Computed values

Formula & Symmetry & System & Functional & Remark & Isotropic ²⁷Al hyperfine coupling a [MHz] & Axial ²⁷Al hyperfine coupling b (A∥ = a + 2b) [MHz] \\
\hline
corundum (Al$_{2}$O$_{3}$) & - & Zr–H complex ($\mathrm{Zr_{Al}}$–$\mathrm{H_{i}}$), charge -2, spin 1, about C3 symmetry, nucleus: Al with 6 O at 1.83 to 2.02 Å, 3.44 Å from the atom with the most spin, mean of 3 alike & PBEsol on HSE06 geometries & not a gapped ground state in this method; the isotropic part lacks core polarization & 9.14 & 0.47 \\
wurtzite AlN & P63mc & Cr on Al's site, charge -2, spin 5/2, about C3v symmetry, nucleus: Al with 4 N at 1.81 to 1.92 Å, 3.09 Å from the atom with the most spin, mean of 6 alike & PBEsol on HSE06 geometries & the isotropic part lacks core polarization & 2.89 & 0.57 \\
HfZrO$_{4}$ & Pc & Al–Ti complex (AlHf–TiHf), polar orthorhombic phase, Hf and Zr in alternate (001) planes, charge 0, spin 1/2, about C1 symmetry, nucleus: Al with 6 O at 1.87 to 2.02 Å, part of the defect, 1.87 Å from the atom with the most spin & DD-PBE0 on HSE06 geometries & a lower, rearranged state exists; the isotropic part lacks core polarization & -30.0 & 1.21 \\